Computed values

Formula & Space group & Case & Functional & Remark & Result \\
\hline
Ca-Ru-Ga compound CaRuGa2 & No. 166 & (11-20) slab, thickness t = 6.3 Å & r²SCAN & - & mean nearest-neighbour distance 2.619 Å; slab thickness d between the centres of the outermost atoms 4.300 Å; minimum distance between any two atoms 2.426 Å \\
TaMo4 & I4/mmm & neutral O interstitial, 25-atom cell, Ta-rich & r²SCAN & - & E_form -0.71 eV \\
hafnium vanadium germanide (HfVGe) & No. 129 & (001) slab, thickness t = 21.6 Å & WC & doubtful: it includes the strain energy of another functional's geometry & surface energy per unit area 2.36 J/m2 \\
Mg-Ir-Ni-In compound Mg4IrNiIn2 & No. 187 & manganese at the magnesium position (next to 3 In, 3 Ir, 4 Mg and 1 Ni), 1/16 substitution & HSEsol & - & D(E) averaged from about 0.4 eV below to about 0.4 eV above EF 0.381 states/eV per atom; spin polarisation near the Fermi level -0.86 %; net μ_spin per cell 4.282 Bohr magnetons; largest on-site spin moment 4.384 Bohr magnetons \\
niobium selenide (NbSe5) & No. 63 & 2D sheet, 3 monolayers & DFT-LDA & - & D(E) averaged from about 0.2 eV below to about 0.2 eV above EF 0.348 states/eV per atom \\
ullmannite-type IrSbSe & P213 & - & GGA-PBEsol & - & median optical transition energy 3.350 eV \\
Sc7WSi16 & Cc & far pair & HSE & doubtful: it includes the strain energy of another functional's geometry & energy change ΔE on forming the pair from isolated defects 0.040 eV \\
calcium lead telluride (Ca4PbTe5) & No. 139 & (100) slab, thickness t = 9.0 Å & PET-MAD-S 1.6 (machine-learned potential) & - & surface energy per unit area 0.57 J/m2 \\
Ru-Cu-Al compound RuCu3Al8 & No. 221 & neutral aluminum on the copper site, 24-atom supercell, referenced to the pure elements & AM05 & doubtful: it includes the strain energy of another functional's geometry & E_form 0.92 eV \\
MnPd4Pt & C2/m & - & HSE & not the ground state & enthalpy of formation -0.39 eV per atom \\
Co-Pd-Ni compound Co2PdNi6 & No. 12 & - & r2SCAN+SOC & - & magnetization M 0.92 μ_B/atom \\
chromium aluminum carbide (Cr2AlC) & No. 160 & (11-20) slab, thickness t = 7.0 Å & GGA-PBEsol & - & magnetization M 0.42 μ_B/atom \\
cesium rhenium oxide (Cs3ReO4) & No. 121 & rubidium at the cesium position (site 1 of 2), 1/12 substitution & HSE & doubtful: it includes the strain energy of another functional's geometry & energy of substitution 0.10 eV \\
ε-InSe & No. 187 & titanium at the indium position (site 2 of 2), 1/16 substitution & HSE06+D3(BJ) & - & net μ_spin per cell 1 Bohr magnetons; largest on-site spin moment 0.909 Bohr magnetons \\
RbGeVCl6 & No. 149 & neutral interstitial helium, 27-atom supercell, referenced to the pure elements & r²SCAN & - & E_form 0.04 eV \\
Ba3RuN3 & P63/m & (0001) surface, 10.9 Å film & r²SCAN & - & surface energy per unit area 0.54 J/m2 \\
LaYGa2 & P4/mmm & (110) surface, 10.2 Å film & r2SCAN+SOC & - & D(E) averaged from about 0.2 eV below to about 0.2 eV above EF 0.672 states/eV per atom \\
terbium oxide (Tb2O3) & No. 164 & - & PBEsol+U & - & magnetization M 2.40 μ_B/atom \\
Ac4Cu4O4SeS3 & No. 107 & - & HSE & - & computed energy gap 2.69 eV \\
titanium manganese cobalt germanide (TiMnCoGe) & No. 216 & (110) slab, thickness t = 6.1 Å & GGA-PBEsol & - & largest on-site spin moment 2.634 Bohr magnetons \\
Hg4SSe2Te & P1 & neutral Se vacancy (site 1 of 2), 32-atom cell & TPSSh & - & computed largest energy gap near the Fermi level 0.650 eV; computed gap between the highest occupied and lowest unoccupied levels 0.650 eV \\
technetium phosphide (Tc2P3) & - & (100)-oriented film, thickness ≈ 10 Å & SCAN+rVV10 & - & work function 5.18 eV \\
GeSe & - & aluminum at the germanium position in a sheet, 3.7% Al-doped & HISS & - & computed largest energy gap near the Fermi level 2.044 eV; computed gap between the highest occupied and lowest unoccupied levels 2.044 eV; net μ_spin per cell 1 Bohr magnetons; largest on-site spin moment 0.257 Bohr magnetons \\
Rh-Pt-In compound RhPt3In & No. 63 & - & MACE-MPA-0 (machine-learned potential) & - & modulus of rigidity (Hill average) 57.94 GPa; polycrystalline Young's modulus (Hill) 158.1 GPa; Poisson's ratio (Hill) 0.364; vL (polycrystal) 4.045 km/s; isotropic aggregate VS 1.869 km/s; elastic-constant Debye temperature TD 248.3 K \\